1. an O vacancy holding one H in amorphous In-Ga oxide (In:Ga = 2:1), Fermi level at the conduction band minimum, against ½O2 and ½H2: r2SCAN meta-GGA (remark: a learned potential made the glass; not checked against measurements; some of its traps are shallow in r2SCAN, and may ionise in a larger cell) standard deviation of the formation energy over sites, charge state -1 0.47 eV
2. missing oxygen atom in a low-density amorphous InGaZnO₄ network of 5.53 g/cm³, E_F at the CBM, referenced to ½O₂: DD-PBE0 (remark: a learned potential made the glass; not checked against measurements) standard deviation of the formation energy over sites, charge state +2 0.63 eV
3. interstitial oxygen in amorphous indium gallium oxide (In:Ga = 3:1), E_F at the CBM, referenced to ½O₂: r2SCAN meta-GGA (remark: a learned potential made the glass; not checked against measurements, and a related check on crystals missed) standard deviation of the formation energy over sites, charge state 0 0.16 eV, standard deviation of the formation energy over sites, charge state -2 0.28 eV
4. an O vacancy holding one H in amorphous In-Zn oxide (In:Zn = 1:1), Fermi level at the conduction band minimum, against ½O2 and ½H2: HISS (remark: a learned potential made the glass; not checked against measurements) standard deviation of the formation energy over sites, charge state +1 0.31 eV
5. interstitial F in amorphous In-Ga-Zn oxide (In:Ga:Zn = 1:4:1), Fermi level at the conduction band minimum, against ½F2: HSE06 (relaxed in HSE06) (remark: a learned potential made the glass; not checked against measurements) standard deviation of the formation energy over sites, charge state -1 0.32 eV
6. N on O's site in amorphous In-Ga-Zn oxide (In:Ga:Zn = 10:1:1), Fermi level at the conduction band minimum, against ½N2 and ½O2: r2SCAN meta-GGA (remark: a learned potential made the glass; not checked against measurements, and a related check on crystals missed; a single hole may be bound too weakly) standard deviation of the formation energy over sites, charge state 0 0.21 eV
7. interstitial fluorine in amorphous indium zinc oxide (In:Zn = 2:1), E_F at the CBM, referenced to ½F₂: HSE06 (relaxed in HSE06) (remark: a learned potential made the glass; not checked against measurements) standard deviation of the formation energy over sites, charge state -1 0.28 eV
8. interstitial oxygen in amorphous indium zinc oxide (In:Zn = 1:3), E_F at the CBM, referenced to ½O₂: DD-PBE0 (remark: a learned potential made the glass; not checked against measurements, and a related check on crystals missed) standard deviation of the formation energy over sites, charge state 0 0.13 eV, standard deviation of the formation energy over sites, charge state -2 0.26 eV
9. O vacancy holding two H in amorphous In-Ga-Zn oxide (In:Ga:Zn = 1:1:4), E_F at the CBM, chemical potentials referenced to ½O₂ and ½H₂: HSE06 (relaxed in HSE06) (remark: a learned potential made the glass; not checked against measurements) standard deviation of the formation energy over sites, charge state +2 0.33 eV, standard deviation of the formation energy over sites, charge state 0 0.41 eV
10. V_O containing one H in amorphous In_3Sn_1Zn_2O_x, E_F at the CBM, chemical potentials referenced to ½O₂ and ½H₂: HISS (remark: a learned potential made the glass; not checked against measurements) standard deviation of the formation energy over sites, charge state +1 0.38 eV
11. substitutional Cl at the O site in a-InGaZnO with In:Ga:Zn = 3:2:1, E_F at the CBM, chemical potentials referenced to ½Cl₂ and ½O₂: DD-PBE0 (remark: a learned potential made the glass; not checked against measurements) standard deviation of the formation energy over sites, charge state +1 0.65 eV
12. an O vacancy holding one H in amorphous In-Ga-Zn oxide (In:Ga:Zn = 2:1:1), Fermi level at the conduction band minimum, against ½O2 and ½H2: DD-PBE0 (remark: a learned potential made the glass; not checked against measurements) standard deviation of the formation energy over sites, charge state +1 0.40 eV